Pt5Ni, thin (010)-oriented layer, thickness of about 12 Å, with substitution of the outermost Pt by Pd by PBEsol → average nearest-neighbor distance ⟨dNN⟩ 2.659 Å, separation of the outermost nuclei along the surface normal 9.428 Å, dNN between a substituted site and the rest of the film 2.644 Å